Simulation summary

Crystal, Space group, System, Theory, Result
tetragonal RhAuPb4, "I422, tetragonal", -, GGA-PBE, electronic density of states near the Fermi level (within about 0.2 eV) 0.537 states/eV per atom
rhombohedral NaOH, "R3m, rhombohedral", -, GW (G0W0 from PBEsol), calculated band gap Eg 6.4 eV
orthorhombic Co2PdNi, "Pmmm, orthorhombic", -, r2SCAN+rVV10, total magnetic moment per atom 1.3 Bohr magnetons per atom
tetragonal Al2Cd, "I4/mmm, tetragonal", -, r²SCAN, avg. Fermi velocity vF 13.98 10⁵ m/s
In6SSe2Te6, -, "atomically thin sheet, lattice parameters set to Sb6SSe2Te6 values", GGA-PBEsol, electronic density of states near the Fermi level (within about 0.2 eV) 0.380 states/eV per atom
epsilon-TaN, "P-62m, hexagonal", "(10-10) plane strained biaxially by +1.5%, remaining dimensions unchanged", LDA, electronic density of states near the Fermi level (within about 0.2 eV) 0.107 states/eV per atom
monoclinic Nb2TiRe, "P2/m, monoclinic", "(001) plane strained biaxially by +2.4%, remaining dimensions unchanged", GGA-PBEsol, average nearest-neighbour interatomic distance 2.702 Å; distance from titanium to the closest atom in its first coordination shell 2.706 Å; largest Ti–ligand distance in the first coordination shell 3.233 Å
trigonal Sn4PtTe10, "P-3m1, trigonal", external pressure of 8 GPa, rev-vdW-DF2, atomic volume 27 Å3/atom